Calculated properties

a Si dangling bond (backed by two Si and one O) near the interface of HfO2 on Si(001), 0.6 Å into the Si from interface 2, the lower (001) face of Si against HfO2, total charge 0, reaction: among the atoms of Si• + HF, a step that breaks Hf-F and O-Hf and forms Si-F
functional: HISS + transition-state theory with a kT/h prefactor
remark: one path at one site in one model; a more direct path may be much lower; the reactants have a lower arrangement; not checked against measurements
log10 of the forward rate per second at 125 °C: 6.0
log10 of the forward rate per second at 400 °C: 9.0